Calculated properties

With B3LYP-D4/C-PCM with no outer waters, we obtain for [Ti(C7H4O3)(OH)2(H2O)2](aq) (distorted octahedral, singlet, ligand bound by 1 carboxyl O and 1 phenolic O; ligand, in any protonation state: salicylate) a bond length from Ti to the ligand's phenolic O of 1.910 Å, a Ti-O(carboxy) bond length of 1.926 Å, a smallest Ti–O bond length to a hydroxido ligand of 1.823 Å, a longest Ti–O(hydroxide) bond length of 1.837 Å, a shortest Ti–O(water) distance of 2.161 Å and a maximum Ti–O(water) bond length of 2.297 Å.